Calculations on antipolar o-Hf$_{0.5}$Zr$_{0.5}$O$_{2}$ (Pbca) containing 6.25% Al and 6.25% Y on a cation basis plus compensating V_O on 3.12% of the O sublattice (fully relaxed, single Hf$_{14}$Zr$_{14}$Al$_{2}$Y$_{2}$O$_{62}$ SQS) with r²SCAN+rVV10 yield an effective coordination number of Y of 6.3, a mean bond length of Y of 2.266 Å, an effective coordination number of O of 3.3 and a mean bond length of O of 2.118 Å.
With r²SCAN+rVV10, we obtain for tetragonal (P42/nmc) ZrO2 with Y on 6.25% of the cation sites and compensating vacancies on 1.56% of the O sites (clamped to the polar phase's (111) plane at -2% biaxial strain, in its own lowest orientation, one quasi-random Zr30Y2O63 cell) an effective coordination number of Y of 7.7, a mean bond length of Y of 2.308 Å, an effective coordination number of Zr of 6.7, a mean bond length of Zr of 2.150 Å, an effective coordination number of O of 3.4 and a mean bond length of O of 2.158 Å.